DFT results

Formula, Symmetry, Method, Work function [eV]
intermetallic Sc2Mn3Ir (0 1 0) surface, "C2/m, monoclinic", DFT-r2SCAN, 3.91
intermetallic Sc5Cu2 (3 1 0) surface, "C2/c, monoclinic", DFT-r2SCAN, 3.53